{"compound": "KNiPt3O8", "space_group": "R-3m", "method": "r2SCAN+U", "largest local moment [Bohr magnetons]": 1.51, "μ0M [T]": 0.06, "spin polarization ratio at the Fermi energy (absolute value) [%]": 100, "energy of the lowest non-ferromagnetic order relative to the ferromagnetic state [meV per magnetic atom]": 4}